First-principles data

Within r2SCAN, an O atom (bonded to 2 In, 1 Ga and 1 Zn; 2.61 Å from the defect) at an O vacancy holding one H (charge -1; as H on metal; the missing O was bonded to 1 In, 1 Ga and 1 Zn; nearest metals Ga at 1.4 Å, In at 1.8 Å, Zn at 2.2 Å, In at 3.2 Å and Zn at 3.3 Å) in amorphous mixed oxide of indium, gallium and zinc in the atomic proportions 4:2:3 (remark: not checked against measurements; a learned potential made the glass; it may ionize in a larger cell; metals trap two of the electrons, and in HSE06 such forms are almost never as stable as charge +1; without the cell's charged background, about 0.2 eV higher per unit of positive charge; with the core hole its sign may differ) is found to have an O 1s BE shift (initial state only) vs. mean O BE of the defect-free film of 0.24 eV and an initial-state O 1s core-level binding energy shift relative to the same atom in the defect-free structure of -0.27 eV.